Calculated properties

Compound  System  Functional  Remark  Energy of segregation from the corresponding site 4.3 Å deep to this site (negative if favorable) [eV]
substitutional Ga at the Co site 0.9 Å below the Co/Si-terminated CoSi(100) surface  Ga moves off-site on relaxation  rev-vdW-DF2  this method missed its lab check on pure metals  -1.85